First-principles data

At the r²SCAN level, TiCuGaSi (P4/nmm) shows an occupation n_3d per Ti atom of 3.1, a Ti 3d-band center vs. EF (occupied states) of -1.86 eV, an occupation n_3d per Cu atom of 9.7, a Cu 3d-band center vs. EF (occupied states) of -3.85 eV, an occupation n_4s per Ga atom of 1.1 and a Ga 4s-band center vs. EF (occupied states) of -6.35 eV.

At the r2SCAN+rVV10 level, SrCaPo2 (R-3m) shows an occupation n_6p per Po atom of 5.4 and a VBM-referenced center of mass of the occupied Po 6p partial DOS of -1.57 eV.

According to r²SCAN, niobium nickel germanide (Nb2NiGe) (P2_1/m) has an occupation n_4d per Nb atom of 4.3, a Nb 4d-band center vs. EF (occupied states) of -2.26 eV, an occupation n_3d per Ni atom of 8.7, a Ni 3d-band center vs. EF (occupied states) of -2.49 eV, an occupation n_4s per Ge atom of 1.3 and a Ge 4s-band center vs. EF (occupied states) of -9.56 eV.

According to r²SCAN, Sr2AmVO6 (Fm-3m) has an occupation n_6d per Am atom of 1.5, an Am 6d-band center vs. EF (occupied states) of -4.77 eV, an occupation n_5f per Am atom of 6.1, an Am 5f-band center vs. EF (occupied states) of -1.42 eV, an occupation n_3d per V atom of 2.9 and a V 3d-band center vs. EF (occupied states) of -4.75 eV.

According to r2SCAN+rVV10, cesium scandium neptunium selenide (Cs3Sc2NpSe6) (C2/m) has an occupation n_4p per Se atom of 4.9 and a VBM-referenced center of mass of the occupied Se 4p partial DOS of -2.67 eV.

According to r2SCAN+U, Cu6CrO8 (Pm-3) has an occupation n_3d per Cu atom of 9.2, a VBM-referenced center of mass of the occupied Cu 3d partial DOS of -4.10 eV, an occupation n_3d per Cr atom of 4.0, a VBM-referenced center of mass of the occupied Cr 3d partial DOS of -3.32 eV, an occupation n_2p per O atom of 5.0 and a VBM-referenced center of mass of the occupied O 2p partial DOS of -3.86 eV.

According to r2SCAN+U, NiPtRhO6 (P-31c) has an occupation n_3d per Ni atom of 8.1, a Ni 3d-band center vs. EF (occupied states) of -3.44 eV, an occupation n_5d per Pt atom of 7.4, a Pt 5d-band center vs. EF (occupied states) of -4.64 eV, an occupation n_4d per Rh atom of 6.8 and a Rh 4d-band center vs. EF (occupied states) of -4.03 eV.

At the r²SCAN level, the Fe-Pt-In compound FePt6In (P4/mmm) shows an occupation n_3d per Fe atom of 6.3, a Fe 3d-band center vs. EF (occupied states) of -4.20 eV, an occupation n_5d per Pt atom of 9.0, a Pt 5d-band center vs. EF (occupied states) of -3.40 eV, an occupation n_5s per In atom of 1.2 and an In 5s-band center vs. EF (occupied states) of -6.43 eV.

At the r²SCAN level, tantalum molybdenum sulfide (Ta3MoS6) (P6_322) shows an occupation n_5d per Ta atom of 4.0, an occupation n_4d per Mo atom of 5.3, a Mo 4d-band center vs. EF (occupied states) of -3.03 eV, an occupation n_3p per S atom of 4.4 and a S 3p-band center vs. EF (occupied states) of -4.98 eV.

According to r²SCAN, YSc2Au2 (P4/mbm) has an occupation n_4d per Y atom of 2.2, an Y 4d-band center vs. EF (occupied states) of -1.59 eV, an occupation n_3d per Sc atom of 1.8, a Sc 3d-band center vs. EF (occupied states) of -1.80 eV, an occupation n_5d per Au atom of 9.6 and an Au 5d-band center vs. EF (occupied states) of -5.16 eV.

At the r²SCAN level, the Y-Ni-Sn compound YNi4Sn12 (Im-3) shows an occupation n_4d per Y atom of 2.1, an Y 4d-band center vs. EF (occupied states) of -2.43 eV, an occupation n_3d per Ni atom of 8.9, a Ni 3d-band center vs. EF (occupied states) of -2.18 eV, an occupation n_5s per Sn atom of 1.5 and a Sn 5s-band center vs. EF (occupied states) of -7.15 eV.

At the r²SCAN level, the Zr-Pt-Ag compound ZrPt2Ag (I4/mmm) shows an occupation n_4d per Zr atom of 3.0, a Zr 4d-band center vs. EF (occupied states) of -3.23 eV, an occupation n_5d per Pt atom of 9.0, a Pt 5d-band center vs. EF (occupied states) of -3.55 eV, an occupation n_4d per Ag atom of 9.7 and an Ag 4d-band center vs. EF (occupied states) of -5.36 eV.

At the r²SCAN level, the Dy-Pd-In compound DyPd2In (Fm-3m) shows an occupation n_5p per In atom of 2.2 and an In 5p-band center vs. EF (occupied states) of -2.70 eV.

According to r²SCAN, the Ba-Mg-Ag compound BaMgAg2 (R-3m) has an occupation n_5p per Ba atom of 6.0, a Ba 5p-band center vs. EF (occupied states) of -14.33 eV, an occupation n_4d per Ag atom of 9.9 and an Ag 4d-band center vs. EF (occupied states) of -5.13 eV.

According to r2SCAN+U, Ca2ZrWO6 (P21/c) has an occupation n_4d per Zr atom of 1.9, a VBM-referenced center of mass of the occupied Zr 4d partial DOS of -5.18 eV, an occupation n_5d per W atom of 3.6, a VBM-referenced center of mass of the occupied W 5d partial DOS of -4.17 eV, an occupation n_2p per O atom of 5.1 and a VBM-referenced center of mass of the occupied O 2p partial DOS of -4.27 eV.

According to r²SCAN, Ba5Al5Pb (P-6m2) has an occupation n_6p per Pb atom of 4.2 and a Pb 6p-band center vs. EF (occupied states) of -0.84 eV.

At the r²SCAN level, thallium lanthanum indium oxide (TlLa2InO6) (P2_1/c) shows an occupation n_4f per La atom of 0.2, a VBM-referenced center of mass of the occupied La 4f partial DOS of -1.50 eV, an occupation n_5s per In atom of 0.5, a VBM-referenced center of mass of the occupied In 5s partial DOS of -4.73 eV, an occupation n_5p per In atom of 0.7 and a VBM-referenced center of mass of the occupied In 5p partial DOS of -2.78 eV.

At the r²SCAN level, the V-Al compound V11Al (Immm) shows an occupation n_3d per V atom of 4.0, a V 3d-band center vs. EF (occupied states) of -1.57 eV, an occupation n_3p per Al atom of 2.7 and an Al 3p-band center vs. EF (occupied states) of -2.75 eV.

At the r2SCAN+rVV10 level, Rb2InSbI6 (R3) shows an occupation n_4p per Rb atom of 6.0, a VBM-referenced center of mass of the occupied Rb 4p partial DOS of -12.14 eV, an occupation n_5s per In atom of 1.8, a VBM-referenced center of mass of the occupied In 5s partial DOS of -4.13 eV, an occupation n_5p per In atom of 1.2 and an occupation n_5s per Sb atom of 2.0.

According to r²SCAN, the Y-Co compound Y5Co4 (C2/m) has an occupation n_4d per Y atom of 2.1, an Y 4d-band center vs. EF (occupied states) of -1.74 eV, an occupation n_3d per Co atom of 7.9 and a Co 3d-band center vs. EF (occupied states) of -2.10 eV.

According to r²SCAN, gold antimonide (AuSb) (P6_3/mmc) has an occupation n_5d per Au atom of 9.6, an Au 5d-band center vs. EF (occupied states) of -5.18 eV, an occupation n_5s per Sb atom of 1.9, a Sb 5s-band center vs. EF (occupied states) of -9.41 eV, an occupation n_5p per Sb atom of 3.4 and a Sb 5p-band center vs. EF (occupied states) of -3.60 eV.

At the r2SCAN+rVV10 level, BaCu2BiSb (P4/nmm) shows an occupation n_6p per Bi atom of 3.8, a Bi 6p-band center vs. EF (occupied states) of -3.00 eV, an occupation n_5s per Sb atom of 1.7, a Sb 5s-band center vs. EF (occupied states) of -9.52 eV, an occupation n_5p per Sb atom of 4.4 and a Sb 5p-band center vs. EF (occupied states) of -2.76 eV.

At the r²SCAN level, the Ti-Zn-In compound Ti3Zn2In2 (Cmmm) shows an occupation n_3d per Ti atom of 3.0, a Ti 3d-band center vs. EF (occupied states) of -1.48 eV, an occupation n_3d per Zn atom of 9.9, a Zn 3d-band center vs. EF (occupied states) of -7.44 eV, an occupation n_5s per In atom of 1.1 and an In 5s-band center vs. EF (occupied states) of -6.43 eV.

According to r²SCAN, Sc4Pd3Pt (R-3m) has an occupation n_3d per Sc atom of 1.8, a Sc 3d-band center vs. EF (occupied states) of -2.63 eV, an occupation n_4d per Pd atom of 9.3, a Pd 4d-band center vs. EF (occupied states) of -3.68 eV, an occupation n_5d per Pt atom of 9.0 and a Pt 5d-band center vs. EF (occupied states) of -3.96 eV.